Calculated properties

Crystal & Symmetry & Case & lab value & Method & Remark & Electron band mass [m_0] \\
\hline
19H-carborundum & P3m1 & +2.4% biaxial strain in the (0001) plane, other dimensions held & unstrained SiC (phase not stated): electron mass 0.6 m_e (mean value) & PBE & - & 0.40 \\
rhombohedral gallium monophosphide & R$\bar{3}$m & -2.4% biaxial strain in the (10-10) plane & GaP (F-43m): electron mass 0.25 m_e (n-type, cyclotron mass, B along [100], pulsed-field cyclotron resonance) & PBE & doubtful & 0.26 \\
monoclinic SnGeSi$_{2}$O$_{8}$ & P2/m & -0.75% biaxial strain in the (001) plane & - & PBEsol & - & 0.31 \\
monoclinic cesium strontium iodide & Cm & - & - & LDA & - & 0.29 \\
Pb2ZrTiO6 & Imm2 & - & - & LDA+U & doubtful & 0.29 \\
GeO2 & Cc & +0.75% biaxial strain in the (001) plane & - & PBE & - & 0.50 \\
cubic BST 50/50 & Fm$\bar{3}$m & +1.12% shear strain between [001] and [110] & - & optB88-vdW & - & 0.60 \\
monoclinic SiCO$_{4}$ & P2$_{1}$ & - & - & r2SCAN & - & 0.55 \\
tetragonal BaCaTi$_{2}$O$_{6}$ & P4mm & - & - & PW91 & - & 0.64 \\
GeSi3 & P2/m & +0.5% uniaxial strain along [100] & - & GLLB-SC & doubtful & 0.27 \\
spinel Lu$_{2}$CdS$_{4}$ & - & - & - & LAK & - & 0.28 \\
GeSi3O8 & Immm & - & - & r2SCAN & - & 0.40 \\